Calculated properties

Formula & Symmetry & Theory & Result \\
\hline
LiTlO & R$\bar{3}$m & r2SCAN+rVV10 & nearest neighbours (Li–O) 1.96 Å; nearest neighbours (Tl–O) 2.53 Å \\
Cd$_{3}$In$_{4}$Cl$_{10}$ & I4/mmm & r2SCAN+rVV10 & nearest neighbours (Cd–Cl) 2.54 Å; nearest neighbours (In–Cl) 2.98 Å \\
one-dimensional long-period superstructure PdCu3 & P4/mmm & r²SCAN & nearest neighbours (Cu–Cu) 2.59 Å; nearest neighbours (Pd–Cu) 2.59 Å \\
La$_{3}$Zn$_{3}$Ga$_{8}$ & C2/m & r²SCAN & nearest neighbours (Zn–Ga) 2.54 Å; nearest neighbours (Ga–Ga) 2.62 Å; nearest neighbours (La–Ga) 3.16 Å \\
C$_{12}$H$_{21}$NO & P$\bar{1}$ & r2SCAN+rVV10 & nearest neighbours (H–O) 0.97 Å; nearest neighbours (C–H) 1.09 Å; nearest neighbours (C–N) 1.15 Å; nearest neighbours (C–O) 1.43 Å; nearest neighbours (C–C) 1.46 Å \\
CaMg$_{2}$Au$_{4}$ & Immm & r²SCAN & nearest neighbours (Mg–Au) 2.71 Å; nearest neighbours (Au–Au) 2.74 Å; nearest neighbours (Ca–Au) 3.11 Å \\
Rb$_{2}$InNp$_{3}$O$_{12}$ & C2/m & r2SCAN+U & nearest neighbours (Np–O) 1.92 Å; nearest neighbours (In–O) 2.14 Å; nearest neighbours (Rb–O) 3.19 Å \\
GdHBrF & R$\bar{3}$m & r2SCAN+rVV10 & nearest neighbours (Gd–H) 2.22 Å; nearest neighbours (Gd–F) 2.37 Å; nearest neighbours (Gd–Br) 2.96 Å \\